Computed values

Compound & Symmetry & Case & Theory & Result \\
\hline
Zr$_2$Ti$_2$CrN$_5$ & R3m & neutral Zr$_\text{Cr}$ center, 40-atom cell, from the pure elements & DFT (PBEsol) & defect formation enthalpy ΔH$_f$ -2.1 eV \\
CoPt2Pd & P4/mmm & (110) surface, 7.6 Å film & DFT (r2SCAN) & mean nearest-neighbor separation 2.614 Å; vertical distance between the film's topmost and bottommost nuclei 5.911 Å; minimum interatomic distance 2.561 Å \\
TaVSi & P$\bar{6}$2m & - & DFT (r2SCAN) & total magnetic moment per atom 0.4 Bohr magnetons per atom \\
Ca4Ru4BC3 & I4mm & - & DFT (PBEsol) & speed of sound (shear waves, polycrystal) 2.981 km s⁻¹; Θ$_D$ (elastic) 369.4 K \\
Tl2Se5 & C2/m & (010) surface, 12.3 Å film & hybrid DFT (HSE06) & calculated smallest valence-to-conduction band gap at the same k-point 1.135 eV \\
NbW$_2$Mo$_4$ & I4mm & - & PET-OMat-S (machine-learned potential) & ΔH$_f$ 0.0 eV/atom \\
Ba$_3$PbO$_4$ & Amm2 & - & HSE06+D3 & CBM effective mass 0.89 m₀ \\
Au$_6$Cu$_5$In & P2/m & - & r²SCAN+rVV10 & ΔH$_f$ -0.1 eV/atom \\